{"formula": "Cu(IO3)2·2H2O", "sg": "P2_1/c", "xc": "r2SCAN+rVV10", "vibrational free energy (50 K) [meV/atom]": 130, "vibrational free energy (100 K) [meV/atom]": 129, "vibrational free energy (200 K) [meV/atom]": 120, "vibrational free energy (298 K) [meV/atom]": 105, "vibrational free energy (600 K) [meV/atom]": 29, "vibrational free energy (1000 K) [meV/atom]": -119}